Calculated properties

* perovskite Ti₃AlC: r²SCAN magnetization M 0.00 μB per atom
* orthorhombic perovskite lanthanum indate: r²SCANh magnetization M 0.00 μB per atom
* Sn₂Sb₂Se₅ [P-3m1, trigonal]: optB86b-vdW magnetization M 0.00 μB per atom
* Sc₃SiN₂ [P6₃/mmc, hexagonal]: r²SCAN magnetization M 0.00 μB per atom
* Ga₈BiAs₇ [F-43m, cubic]: HSE06 magnetization M 0.00 μB per atom
* Bi₄CdO₉ [P2/c, monoclinic]: r²SCAN magnetization M 0.00 μB per atom
* Ba₂Pd(AsO₄)₂ [C2/m, monoclinic]: r²SCAN magnetization M 0.00 μB per atom
* Hf₂TiN₃ [I4/mmm, tetragonal]: r²SCAN magnetization M 0.00 μB per atom